First-principles data

Q: What does HSEsol give for SnBiSbTe4 (space group R3m, rhombohedral)?
A: The theoretical band gap E_g is 0.43 eV.

Q: What does vdW-DF give for the (110) surface of 3C-SiC (18.6 Å film, hydrogen-capped)?
A: The IP is 5.36 eV.

Q: What does PBEsol give for a Nb dopant on a Zr site (next to 12 Al, 1 Ca and 3 Zr) in SrCaZr2Al8 intermetallic (space group R3m, rhombohedral) (1 in 8)?
A: The density of states within about 0.4 eV of the Fermi energy is 0.471 states/eV per atom.

Q: What does PBEsol give for Al substituting for Si in β-Si3N4 (space group P63/m) (1 in 12)?
A: The ΔE_sub is 1.53 eV.